r2SCAN+rVV10 run on SiO2(101) (α-cristobalite, 4.9 single silanols/nm²), band of the torsion of OH bonded to Zr (one mode per cell) at the reacting site after the step Zr-O-H* + Hf(NMe2)4 → Zr-O-Hf(NMe2)3* + HNMe2 (earlier: ZrCl4 binds at O-H and loses Cl as HCl, then H2O replaces the grafted group's Cl with OH, releasing HCl (three times)), 1.6 nm² surface cell (remark: not checked against measurements; the product may have lower forms; less sure, as it couples to atoms that were held) finished: infrared intensity per cell for polarization perpendicular to the surface = 69 km/mol
PBEsol run on hydroxylated (001) face of monoclinic-phase HfO2 with bridge-bonded OH at an areal density of 7.6 nm⁻², band of the bend of OH bonded to two Hf (mixed with the antisymmetric Hf-O stretch of O bonded to three Hf; the 4th highest in wavenumber of 4 such; one mode per cell) at the reacting site before the step O-H* + (O)2HfCl2* → (O)3HfCl* + HCl (earlier: HfCl4 binds at O-H and loses Cl as HCl, then the grafted group loses Cl as HCl to another O-H; one surface proton had also moved), 1.1 nm² surface cell (remark: not checked against measurements; less sure, as it couples to atoms that were held) finished: infrared intensity per cell for polarization perpendicular to the surface = 17 km/mol
rev-vdW-DF2 run on bare Ir(111), band of the Ir-Si stretch of Si bonded to three C and Ir (mixed with the skeletal bend at Si bonded to three C and Ir; one mode per cell) at the reacting site before the step SiMe3* → SiMe2* + Me* (earlier: SiMe3(NMe2) dissociates at its bond to NMe2), 1.0 nm² cell (remark: not checked against measurements) finished: infrared intensity per cell for polarization perpendicular to the surface = 6.7 km/mol
rev-vdW-DF2 run on Si(110) covered with hydrogen except at the reacting site, band of the symmetric N-H stretch of NH2 bonded to Si (one mode per cell) at the reacting site after the step NH3(g) → NH2* + H* (at two bonded surface atoms (bare Si and bare Si)), 1.3 nm² surface cell (remark: not checked against measurements; the product may have lower forms) finished: infrared intensity per cell for polarization perpendicular to the surface = 1.0 km/mol